First-principles data

Formula; Symmetry; Case; Theory; Theoretical electronic band gap [eV]
LiNaSiH6; F-43m; -0.5% [111] uniaxial strain; GGA-PBE; 1.6
SnSi2Ge3; P3m1; +0.5% uniaxial strain along [0001]; B3LYP; 1.0